PBEsol gives neutral F<sub>i</sub> in ThAgPO (space group P4/nmm) (32-atom cell, from the pure elements) a formation energy E<sub>f</sub> of -0.96 eV.
PBEsol predicts that neutral Nb<sub>S</sub> in a sheet of niobium disulfide (NbS<sub>2</sub>) (36-atom cell, S-rich) has a formation energy E<sub>f</sub> of 5.94 eV.
PBEsol gives neutral V<sub>Y</sub> in YTiGe (space group P4/nmm) (24-atom cell, from the pure elements) a formation energy E<sub>f</sub> of 3.67 eV.
SCAN predicts that a neutral Ba vacancy (site 2 of 2) in Ba3HfNb2O9 (space group P4/mmm) (30-atom cell, from the pure elements) (remark: doubtful: it includes the strain energy of another functional's geometry) has a formation energy E<sub>f</sub> of 3.48 eV.
LDA gives neutral Mg<sub>i</sub> in MgSc (space group R-3m) (32-atom cell, Sc-rich) (remark: doubtful: it includes the strain energy of another functional's geometry) a formation energy E<sub>f</sub> of 1.34 eV.
PBE predicts that neutral V<sub>Te</sub> (site 5 of 5) in ordered Sb<sub>2</sub>Se<sub>0.5</sub>Te<sub>2.5</sub> (space group P1) (30-atom cell, from the pure elements) has a formation energy E<sub>f</sub> of 1.39 eV.
PET-OMat-S (machine-learned potential) gives neutral V<sub>Ir</sub> (site 3 of 4) in Ir<sub>7</sub>Pt (space group Cmmm) (32-atom cell, Ir-rich) a formation energy E<sub>f</sub> of 1.60 eV.
LDA predicts that neutral V<sub>S</sub> (next to 2 Hf and 1 Ti) in HfTi<sub>2</sub>ZrS<sub>8</sub> (space group P2/m) (24-atom cell, from the pure elements) (remark: doubtful: it includes the strain energy of another functional's geometry) has a formation energy E<sub>f</sub> of 3.52 eV.
RPBE gives neutral V<sub>Si</sub> (next to 6 Co, 1 Ni and 6 Si) in Co<sub>3</sub>NiSi<sub>4</sub> (space group R3) (32-atom cell, from the pure elements) (remark: doubtful: it includes the strain energy of another functional's geometry) a formation energy E<sub>f</sub> of 1.18 eV.
PET-MAD-S 1.6+D3(BJ) (machine-learned potential) gives neutral V<sub>Se</sub> in MoSSe (space group P-6m2) (24-atom cell, from the pure elements) a formation energy E<sub>f</sub> of 2.80 eV.
PBEsol predicts that neutral V<sub>Si</sub> (4-fold site) in γ-silicon nitride (space group Fd-3m) (28-atom cell, Si-rich) (remark: doubtful: it includes the strain energy of another functional's geometry) has a formation energy E<sub>f</sub> of 9.83 eV.
SevenNet-0 (machine-learned potential) predicts that neutral V<sub>Ni</sub> in CoNiSi<sub>4</sub> (space group R-3m) (24-atom cell, from the pure elements) has a formation energy E<sub>f</sub> of 1.98 eV.
LDA predicts that neutral V<sub>S</sub> (site 2 of 2) in ordered PbS<sub>0.8</sub>Se<sub>0.2</sub> (space group C2/m) (30-atom cell, from the pure elements) has a formation energy E<sub>f</sub> of 2.32 eV.
WC gives neutral Ga<sub>Al</sub> (site 2 of 2) in GaAl<sub>2</sub>N<sub>3</sub> (space group Cmc2<sub>1</sub>) (48-atom cell, from the pure elements) (remark: doubtful: it includes the strain energy of another functional's geometry) a formation energy E<sub>f</sub> of 1.89 eV.
PBE gives neutral V<sub>Al</sub> in La<sub>2</sub>FeAlO<sub>6</sub> (space group R-3) (40-atom cell, from the pure elements) (remark: not the ground state) a formation energy E<sub>f</sub> of 6.03 eV.
LDA predicts that neutral V<sub>Ge</sub> (next to 4 Si) in ordered Sn<sub>0.1</sub>Si<sub>0.4</sub>Ge<sub>0.5</sub> (space group I-4) (40-atom cell, from the pure elements) (remark: doubtful: it includes the strain energy of another functional's geometry) has a formation energy E<sub>f</sub> of 3.69 eV.
PBE predicts that neutral V<sub>W</sub> in WTiC<sub>2</sub> (space group R-3m) (28-atom cell, from the pure elements) has a formation energy E<sub>f</sub> of 3.11 eV.
LDA gives a neutral Ti interstitial in HfZr2TiO8 (space group I-4) (24-atom cell, from the pure elements) (remark: doubtful: it includes the strain energy of another functional's geometry) a formation energy E<sub>f</sub> of 0.43 eV.
PBEsol predicts that neutral V<sub>S</sub> (site 2 of 2) in Zn<sub>6</sub>S<sub>2</sub>Se<sub>3</sub>Te (space group Pm) (24-atom cell, from the pure elements) has a formation energy E<sub>f</sub> of 3.69 eV.
PBE gives a neutral In-on-Sc antisite in ScInAl2N4 (space group R3m) (32-atom cell, from the pure elements) a formation energy E<sub>f</sub> of 4.73 eV.
PBEsol gives neutral V<sub>Se</sub> (next to 2 Ta and 1 Zr) in a sheet of HfZrTaSe<sub>6</sub> (27-atom cell, from the pure elements) a formation energy E<sub>f</sub> of 2.37 eV.
r²SCAN predicts that neutral V<sub>O</sub> (site 2 of 8) in SnGeSi<sub>6</sub>O<sub>16</sub> (space group C2) (24-atom cell, from the pure elements) has a formation energy E<sub>f</sub> of 5.37 eV.
PBE+rVV10L gives neutral V<sub>Ti</sub> in ZrTi<sub>2</sub>N<sub>3</sub> (space group P-3m1) (24-atom cell, from the pure elements) (remark: doubtful: it includes the strain energy of another functional's geometry) a formation energy E<sub>f</sub> of 3.79 eV.
PBE predicts that neutral V<sub>Ti</sub> in TiSiC<sub>2</sub> (space group P6<sub>3</sub>mc) (32-atom cell, from the pure elements) has a formation energy E<sub>f</sub> of 7.10 eV.
r²SCAN gives neutral V<sub>Sn</sub> in a sheet of tin disulfide (SnS<sub>2</sub>) (36-atom cell, Sn-rich) (remark: doubtful: it includes the strain energy of another functional's geometry) a formation energy E<sub>f</sub> of 4.44 eV.
vdW-DF-C09 predicts that neutral P<sub>Ta</sub> in ordered Ta<sub>0.25</sub>Nb<sub>0.75</sub>P (space group C2) (32-atom cell, from the pure elements) (remark: doubtful: it includes the strain energy of another functional's geometry) has a formation energy E<sub>f</sub> of 4.19 eV.
PBE gives a neutral Rb-on-Cs antisite in Cs2RbI3 (space group I4/mmm) (30-atom cell, from the pure elements) (remark: doubtful: it includes the strain energy of another functional's geometry) a formation energy E<sub>f</sub> of 0.04 eV.
PBE predicts that neutral V<sub>Ga</sub> (site 2 of 3) in Ga<sub>3</sub>AlAs<sub>2</sub>Sb<sub>2</sub> (space group Pmm2) (32-atom cell, from the pure elements) has a formation energy E<sub>f</sub> of 2.27 eV.
PBEsol predicts that neutral Pd<sub>i</sub> in orthorhombic palladium monosilicide (32-atom cell, Si-rich) has a formation energy E<sub>f</sub> of 2.44 eV.
revPBE predicts that neutral Vac<sub>V</sub> in Nb<sub>2</sub>VTiN<sub>4</sub> (space group P-3m1) (32-atom cell, from the pure elements) (remark: doubtful: it includes the strain energy of another functional's geometry) has a formation energy E<sub>f</sub> of 2.29 eV.
MACE-MPA-0 (machine-learned potential) predicts that neutral O<sub>i</sub> in rocksalt tin selenide (32-atom cell, Sn-rich) has a formation energy E<sub>f</sub> of -1.23 eV.
WC predicts that neutral V<sub>Te</sub> in zincblende cadmium telluride (32-atom cell, Cd-rich) has a formation energy E<sub>f</sub> of 2.18 eV.